Simulation summary

rhombohedral ordered CrGeS0.5Te1.5 in R3m, no. 160 / SevenNet-0 (machine-learned potential) (remark: doubtful: it relaxed to a cell whose proportions differ from the given one's by over 8%) / formation enthalpy -0.16 eV/atom
rhombohedral NiPtBr6 in R-3, no. 148 / LAK (remark: not the ground state; doubtful: it includes the strain energy of another functional's geometry) / formation enthalpy -0.63 eV/atom